Crystal  Space group  Theory  Remark  Formation energy [eV per atom]
TaW3Se7Te  P3m1, #156  DFT (LDA)  doubtful: it includes the strain energy of another functional's geometry  -0.57